crystal; space group; theory; formation energy per atom [eV/atom]
La3Co3In; Cmcm, #63; DFT (r2SCAN); -0.10